## gas-phase ligand exchange Ni(CH2CHCH2)Cp + Ga(CH3)3 → Ni(CH3)Cp + Ga(CH2CHCH2)(CH3)2
ωB97X-D3(BJ) results
S(products) − S(reactants) at 298 K and 1 bar: 51.5 J/(mol K)
change in zero-point energy on reaction: -4.6 kJ mol⁻¹